DFT results

1. dried amorphous SiO2, with strained, exposed Si and 1.4 free OH per nm², C atom (in C3H6O; bonded to 3 H and C; 0.3 Å above the adsorbate-free surface's top heavy atom) of reacted acetone (inserted into a surface Si-O bond), coverage 0.69 per nm²: r2SCAN ΔSCF on r2SCAN+rVV10 geometries (remark: its lab check passed, but had no case like this; one small patch, and a learned potential made the glass; the surface is metastable, as it has a lower form; other products may be lower) BE(C 1s) relative to E_vac of the surface prior to adsorption (single-line experimental calibration) 290.17 eV
2. hafnon (hafnium orthosilicate), complex of a H interstitial and antisite Si on the Hf sublattice (H_i–Si_Hf), defect charge +1, C1 point symmetry: PBEsol at r2SCAN's lattice bond length r(H–O) in the defect centre 1.033 Å, H···O distance from the defect H atom to the nearest acceptor it points toward 1.609 Å